Calculations on the surface species AlH2(pentane-2,4-dionato) on aluminum/iridium-terminated IrAl(110) (acac: acetylacetonate) with rev-vdW-DF2 (remark: a bond is so stretched that an adsorbate may be little more than its pieces) yield an intramolecular Al–H bond length of the adsorbed species of 1.98 Å.